Calculated properties

1. monoclinic Sc5Si4 [C2/m]: r²SCAN compression modulus 97 GPa
2. orthorhombic LuFeSi [Cmcm]: r²SCAN (remark: doubtful: it relaxed to a cell whose proportions differ from the given one's by over 8%) compression modulus 98 GPa
3. orthorhombic Ti3MoIn2 [Cmmm]: r²SCAN compression modulus 127 GPa
4. LiHg2TlSe4 [I-42m]: GGA-PBEsol compression modulus 38 GPa
5. Ta2Nb3 [I4/mmm], on the lattice of Ta2Mo3: PET-OMat-S (machine-learned potential) compression modulus 258 GPa
6. tetragonal Ti4Ru2NiAl9 [P4mm]: HSE compression modulus 142 GPa
7. orthorhombic ordered Rb0.25K0.75I [Cmmm], same cell size and shape as RbTl3I4: r²SCAN compression modulus 13 GPa
8. rhombohedral Cu3Pb [R-3m]: PET-OMat-S (machine-learned potential) compression modulus 89 GPa
9. tetragonal LaYAl2O6 [P4/mmm]: MACE-MPA-0 (machine-learned potential) compression modulus 194 GPa
10. Al6Pb5 [R-3c]: r²SCAN compression modulus 44 GPa
11. CdHg2Zn2Te5 [R3m]: r²SCAN compression modulus 43 GPa
12. tetragonal NaCd2AlTe4 [I-42m]: GGA-PBEsol compression modulus 34 GPa
13. rhombohedral Te2As2Se [R-3m]: PET-MAD-S 1.6+D3(BJ) (machine-learned potential) compression modulus 31 GPa
14. Cu2SnS2Te [Imm2]: PET-OMat-S (machine-learned potential) compression modulus 57 GPa
15. orthorhombic Mg3Hg2Se2Te3 [Imm2]: MACE-MPA-0 (machine-learned potential) compression modulus 35 GPa
16. tetragonal ordered BeS0.5Se0.5 [I-42d]: PET-OMAD-S (machine-learned potential) compression modulus 84 GPa